DFT results

Formula  Space group  System  Theory  Remark  Calculated E<sub>g</sub> [eV]  lab value
antifluorite Mg<sub>2</sub>C  -  +2% axial strain along [111] at fixed cross-section  M06-HF  -  5.21  -
TlInB<sub>2</sub>O<sub>6</sub>  R-3  biaxially strained by -3% in the (11-20) plane  HSE06@PBE  -  3.32  -
BaSn2Te3  P-3m1  -1.2% uniaxial strain along [0001]  PBE0  -  1.35  -
SrCaTi<sub>2</sub>N<sub>4</sub>  P4mm  -  WC  -  0.80  -
UNi<sub>2</sub>In  Fm-3m  -  HSE  -  0.00  band gap 0 eV (MnCu2Al type, a metal, no gap)
ScTaO<sub>4</sub>  P2<sub>1</sub>  -  GW (G₀W₀@PBE)  -  4.61  -
CuNiCl<sub>3</sub>I  P1  -  HSE  not the ground state; doubtful  0.78  -
Pb2SeS3  Pmc21  -  HSE  -  0.50  -
Ba<sub>2</sub>Ag<sub>4</sub>CuGe<sub>3</sub>  P-4m2  -  v2-sregTM  -  0.00  -
In<sub>2</sub>Si<sub>2</sub>O<sub>7</sub>  Fd-3m  under 10 GPa pressure  r²SCAN  -  2.95  -
GeH<sub>4</sub>  C2/c  -  HSE  -  2.21  -
CaSc2O4  Pnma  at 10 GPa  HSE  -  5.20  -
W2Mo2SeTe7  P3m1  +2% uniaxial strain along [1-100]  GW (G₀W₀@r2SCAN)  -  0.70  -
La4SbP2Te  P2/m  -  HSE  -  0.00  -
Ti<sub>4</sub>GaS<sub>8</sub>  F-43m  -  LAK  -  0.00  -
KNaSr<sub>2</sub>Cl<sub>6</sub>  R3  -  HSE  -  6.67  -
Y<sub>2</sub>SeO<sub>6</sub>  I-42m  using the Y<sub>2</sub>SO<sub>6</sub> cell parameters  HSE12s  -  6.28  -
Zn<sub>2</sub>Al<sub>2</sub>N<sub>2</sub>SO  Pm  -  HSE  -  2.10  -
CaMgGe2P4  I-4  -  DD-RSH-CAM  -  1.66  -
NiCu<sub>2</sub>Al<sub>3</sub>  P4/mmm  -  OFR2  -  0.00  -
C<sub>8</sub>H<sub>7</sub>BrO<sub>2</sub>  P-1  biaxially strained by -2% in the (001) plane  HSE06+D3(BJ)  -  3.28  -
HfMn<sub>2</sub>Al<sub>5</sub>  I4/mmm  -  r²SCAN  -  0.00  -
Hf<sub>2</sub>TiTe<sub>6</sub>  C2/m  -  r2SCAN+D3(BJ)  -  0.00  -
Y2MnNi4As3  P-4m2  -  GGA-PBEsol  -  0.00  -
Mg<sub>2</sub>TlSbN<sub>4</sub>  Pmn2<sub>1</sub>  using the Mg<sub>2</sub>InSbN<sub>4</sub> cell parameters  HSE  -  1.88  -
Al<sub>2</sub>S<sub>2</sub>Se  I4<sub>1</sub>md  -  HSE  -  3.81  -
B<sub>7</sub>NP<sub>6</sub>  I-4m2  biaxially strained by -1.5% in the (001) plane  HSE  -  1.34  -
La<sub>3</sub>In<sub>4</sub>Ge<sub>2</sub>  C2/m  -  HSE  -  0.00  -
Re<sub>3</sub>Pt<sub>12</sub>Cu  P4/mmm  -  r2SCAN+SOC  -  0.00  -
8H-ZnS  P6<sub>3</sub>mc  biaxially strained by +1.2% in the (11-20) plane  N12  -  2.30  unstrained ZnS (8H, P63mc): band gap 3.83 eV
Ir<sub>3</sub>Au<sub>5</sub>  P4/mmm  using the Ir<sub>3</sub>Rh<sub>5</sub> cell parameters  r²SCAN  -  0.00  -
KCu<sub>2</sub>PO<sub>4</sub>  I-42m  -  HSE  -  2.38  -